MgZn2-type Cu2Cd: calculated and measured properties

### Lattice constant c
| source | value | notes |
|---|---|---|
| DFT-PBE | 8.04 Å | calculated |
| measured | 7.99 Å | MgZn2 type (C14) |
| measured | 7.98 Å | C14 |

### Lattice constant a
| source | value | notes |
|---|---|---|
| DFT-PBE | 5.078 Å | calculated |
| measured | 4.96 Å | C14 |